[HISS] oxygen interstitial in low-density a-InGaZnO4 with a density of 5.24 g cm⁻³, at a site where it rests at charge 0 as a peroxide ion, with O bonded to Ga at 1.89 Å, Zn at 2.11 Å, and O bonded to Ga at 1.93 Å, Zn at 2.18 Å (remark: a learned potential made the glass; not checked against measurements, and a related check on crystals missed; one site in one model): transition level below conduction band (0/-2) = 1.47 eV, transition level above valence band (0/-2) = 1.91 eV